Calculated properties

Formula	System	Functional	Remark	Shortest Co-Ir distance from the solute [Å]	Shortest Co-Al distance from the solute [Å]	Bader charge of the Co solute [e]	Hirshfeld magnetic moment of the Co solute [μB]	Voronoi volume of the Co solute [Å³]
Co substituting for Ir at the coincidence interface of IrAl(110) with O-terminated α-quartz SiO2(0001)	most stable site, one solute atom per 1.27 nm², matched at 10:6 surface cells, rotated by 0°, SiO2 strained by 1.4% and -0.6%	r2SCAN	an idealized interface, with no sites tried inside the SiO2; the partner has distorted; the host has moments that may be an artifact	2.58	2.84	0.47	2.15	17.7